Simulation summary

| crystal | symmetry | system | method | remark | result |
|---|---|---|---|---|---|
| Ba3Hf2VO9 | P-3m1, #164 | - | r²SCAN | - | a 5.785 Å; cell parameter along the c axis 7.108 Å |
| Zr2VAuN | P4/mmm, #123 | chromium-for-vanadium substitution (Cr_{V}), 25% Cr-doped | r²SCAN | doubtful | a 4.474 Å; cell parameter along the c axis 3.990 Å; ΔV/V (per-atom volumes) 0.943 % |
| BaCu2Si | Pmmn, #59 | - | r²SCAN | - | a 4.190 Å; unit cell dimension b 6.627 Å; cell parameter along the c axis 6.083 Å; density 5.751 g/cm3; mean nearest-neighbour distance 2.613 Å; shortest nearest-neighbor distance 2.426 Å |
| MnFe3 | P6_3/mmc, #194 | - | r²SCAN | - | a 5.299 Å; cell parameter along the c axis 4.289 Å; density 7.084 g/cm3; mean nearest-neighbour distance 2.541 Å; shortest nearest-neighbor distance 2.505 Å |